First-principles data

Task: estimate the r2SCAN result for CoPdCaP2 (space group F222).
Answer: cell length a 5.656 Å, lattice parameter b 5.655 Å, unit-cell parameter c 9.680 Å, ρ 5.736 g/cc, average distance from each atom to its closest neighbor 2.467 Å and mean separation ⟨d⟩ between cobalt and its 4 closest neighbors 2.377 Å